* kesterite-type Cu$_2$ZnSnS$_4$, W dopant on a Sn site, 1 in 4: DFT-PBEsol (remark: doubtful: the k-mesh, or the interpolation on it, may be too coarse) net spin moment of the cell 1.926 μB